Computed values

## HfO2 (Pca21), C on O's site next to N on O's site, charge 0, at a 4-fold site of O, C1 symmetry, local vibrational mode: the only one, mainly a stretch of N-C
r2SCAN meta-GGA results
remark: its lab check passed, but had no case like this
harmonic wavenumber shift Δν for ¹⁵N-for-¹⁴N substitution at the defect's nitrogen atom: -13.7 cm⁻¹
Δω_harm (¹²C→¹³C at defect C): -21.5 cm⁻¹